DFT results

As3GaIn3N in R3m, No. 160, at 4 GPa by DFT (r2SCAN) => relative volume variation -5.485 %
Ca4Ag3Ge in R-3m, at 1.5 GPa by DFT (r2SCAN) => relative volume variation -3.182 %
GaIn3S2Te2 in F222, No. 22, at 3 GPa by DFT (r2SCAN) (remark: doubtful: the k-mesh, or the interpolation on it, may be too coarse) => relative volume variation -9.646 %
Hf6CoGa2 in P-62m, at 12 GPa by DFT (r2SCAN) => relative volume variation -7.724 %
ordered CoGa0.75Al0.25 in R-3m, No. 166, at 6 GPa by DFT (r2SCAN) => relative volume variation -2.754 %
KScRu2O6 in P4/mmm, at 3 GPa by DFT (r2SCAN) => relative volume variation -1.474 %
BaO3Sn in R-3, No. 148, at 20 GPa by hybrid DFT (HSE06) => relative volume variation -14.96 %
Ga2TeS in P4/mmm, at 1 GPa by DFT (r2SCAN) => relative volume variation -1.511 %
ordered Si0.5Ge0.5C in P3m1, No. 156, at 8 GPa by hybrid DFT (HSE06) => relative volume variation -3.400 %
Ba7N2Sb3 in I4/mmm, No. 139, at 1.5 GPa by DFT (r2SCAN) => relative volume variation -3.647 %
CdCuNaS2 in P3m1, No. 156, at 3 GPa by hybrid DFT (HSE06) => relative volume variation -5.655 %
BaIrPb in P4/nmm, No. 129, at 2 GPa by DFT (r2SCAN) => relative volume variation -4.842 %